Computed values

r²SCAN predicts that AlNb2Ru4Ti (space group R-3m, #166) has a DOS near E_F (about ±0.2 eV) of 0.359 states/eV per atom.